crystal & symmetry & case & method & remark & result \\
\hline
HfBa2O4 & I4/mmm & -1% (110) biaxial strain & DFT (PBEsol) & - & softest optical mode frequency at q = 0 (negative if unstable) 82.68 1/cm; average ε_∞ 4.461; polarization-averaged long-wavelength refractive index 2.112 \\
TaSiP & P4/nmm & - & DFT (PBEsol) & - & softest optical mode frequency at q = 0 (negative if unstable) 96.33 1/cm \\
LiPO2 & P21/m & - & MACE-MPA-0+D3(BJ) (machine-learned potential) & - & softest optical mode frequency at q = 0 (negative if unstable) 90.11 1/cm \\
CrZrHf2N4 & Pmmm & - & hybrid DFT (HSE06) & - & softest optical mode frequency at q = 0 (negative if unstable) 117.5 1/cm \\
NiPt7 & Fm-3m & - & DFT (PBEsol) & - & softest optical mode frequency at q = 0 (negative if unstable) 82.27 1/cm \\
NiMn2Cr & Fm-3m & - & DFT (PBEsol) & doubtful & softest optical mode frequency at q = 0 (negative if unstable) 225.7 1/cm \\
ZnInPTe & R3m & - & BLYP & - & softest optical mode frequency at q = 0 (negative if unstable) 50.03 1/cm \\
Cs2SI2Br4 & I4/mmm & - & DFT (PBEsol) & - & softest optical mode frequency at q = 0 (negative if unstable) 32.02 1/cm \\
GdYbLi2F8 & I-4 & - & SevenNet-0 (machine-learned potential) & - & softest optical mode frequency at q = 0 (negative if unstable) 84.28 1/cm \\
AgGa2S3I & Cm & - & PET-MAD-S 1.6 (machine-learned potential) & - & softest optical mode frequency at q = 0 (negative if unstable) 30.06 1/cm \\
Co4Nb3Ge4 & Immm & - & DFT (PBEsol) & - & softest optical mode frequency at q = 0 (negative if unstable) 73.21 1/cm \\
MoMgF6 & Fm-3m & - & MACE-MPA-0 (machine-learned potential) & - & softest optical mode frequency at q = 0 (negative if unstable) -38.55 1/cm \\
Zr2SrBaO6 & R3m & - & DFT (PBEsol) & - & softest optical mode frequency at q = 0 (negative if unstable) -142.4 1/cm; average ε_∞ 4.761; polarization-averaged long-wavelength refractive index 2.182; optical anisotropy Δn (n_e − n_o) -0.005 \\
Ru2BaSiP & I4mm & - & DFT (PBEsol) & - & softest optical mode frequency at q = 0 (negative if unstable) 100.3 1/cm \\
Al2Cu3Co & P4mm & - & MACE-MPA-0 (machine-learned potential) & - & softest optical mode frequency at q = 0 (negative if unstable) 116.6 1/cm \\
Pt6Zr2B & Fm-3m & - & vdW-DF3-opt1 & - & softest optical mode frequency at q = 0 (negative if unstable) 44.03 1/cm \\